Calculated properties

Zr-N bond-breaking reaction in wet etching of an oxidized zirconium nitride surface (modeled as the cluster Zr(OH)₃-NHZr(OH)₃) by aqueous HF₂⁻, 3 additional explicit water molecules, 1 M etchant, pathway in which the metal first binds the incoming group
functional: ωB97M-V/SMD//B3LYP-D4
remark: this method missed its lab check; includes the metal's uptake of water; the metal may hold too few waters; forms with a further bridge, which can be much lower, were left out
electronic energy change from the isolated reactants to the product complex: -350.4 kJ mol⁻¹

amorphous HfO2 with 6.7 OH per nm², then modified (OH replaced by F: 5.0 per nm²), recoil ejection of HfF from the surface, kick along the outward normal to the group HfF as a whole, which has 3 Hf-O and 2 Hf-F bonds to the surface and whose Hf lies 1.91 Å below the highest atom, 1.19 nm² cell at 0 K
functional: r²SCAN+rVV10 on r²SCAN geometries
remark: not checked against measurements; a learned potential made the glass
unrelaxed removal energy of neutral HfF (all atoms fixed): 20.59 eV

bare (111)-oriented Ir, band of the umbrella of CH3 bonded to Si (3 modes per cell) at the reacting site before the step Cl* + SiMe3* → SiMe3Cl (earlier: SiMe3Cl dissociates at its bond to Cl), 1.0 nm² surface cell
functional: PBEsol
remark: not checked against measurements
surface-normal component of the infrared intensity per cell: 4.6 km/mol

non-crystalline Ti₄₅C₃₀N₂₅, structure obtained by quenching the liquid
functional: PBEsol
remark: some light atoms bonded to each other; a learned potential made the glass
volumetric mass density: 4.58 g/cm3

nitrogen on the oxygen site near the interface of a-HfO₂ on a-InGa₃Zn₂O₈, at a depth of 1.1 Å in amorphous HfO₂ from interface 1, 3-fold coordinated by Hf
functional: TASK
remark: one site in one model; a metastable level in HSE06; includes a wider rearrangement of the stack; not converged with the cell's size; the same calculation in HSE06 missed its lab check
trap energy ET − EV for the +4/+3 transition, with respect to the a-InGa₃Zn₂O₈ valence band: 1.72 eV
trap energy ET − EV for the +3/+2 transition, with respect to the a-InGa₃Zn₂O₈ valence band: 1.99 eV
trap energy ET − EV for the +2/+1 transition, with respect to the a-InGa₃Zn₂O₈ valence band: 1.26 eV
trap energy ET − EV for the +1/0 transition, with respect to the a-InGa₃Zn₂O₈ valence band: 1.68 eV

O vacancy close to the Si(001)/Si₂N₂O interface, 0.3 Å into the amorphous Si₂N₂O from interface 1, site bonded to 2 Si, EF at the VBM of Si, vs. O₂ molecules
functional: HISS
remark: one site in one model; not converged with the cell's size; not checked against measurements
E_f (q = +2): 4.87 eV

polar orthorhombic (Pca21) ZrO2 with La on 6.25% of the cation sites and compensating vacancies on 1.56% of the O sites, clamped to the polar phase's (001) plane at +2% biaxial strain, in its own lowest orientation, one quasi-random Zr30La2O63 cell
functional: r2SCAN
remark: not checked against measurements
total energy difference with respect to the Pca2_1 ferroelectric film: -13.8 meV per formula unit

amorphous La2Hf2O7, reaction Hf-O + NH3 → Hf-NH2 + H-O of one molecule with one Hf-O bond, at one 2.02 Å bond picked as typical, with the attacked Hf bonded to 6 O, and the leaving O to 2 Hf and 1 La at angles of 104° and 138° to the bond
functional: r²SCAN on r²SCAN+rVV10 geometries
remark: barely checked against measurements; a learned potential made the glass; other bonds change too; probably about 0.2 eV too low, to judge by coupled cluster on molecules; the search is unsure in glasses with a metal; includes the molecule's move from another atom, where it may react more easily; the attacked bond doesn't fully break
barrier to reaction from the molecule's energetically most favourable state beside the bond: 1.13 eV